DFT results

At the HSE06 + transition-state theory with r2SCAN prefactors level, substitutional H on an O site (H_O) in low-density amorphous InGaZnO4 (5.53 g/cm³) (mean over sites) (remark: a learned potential made the glass; not checked against measurements) shows a log10 of the lowest-barrier hop's rate per second (charge +1, from H on metal to a hydroxyl, at 100 °C) of -0.9, a log10 of the lowest-barrier hop's rate per second (charge +1, from H on metal to a hydroxyl, at 250 °C) of 3.1 and a log10 of the lowest-barrier hop's rate per second (charge +1, from H on metal to a hydroxyl, at 400 °C) of 5.4.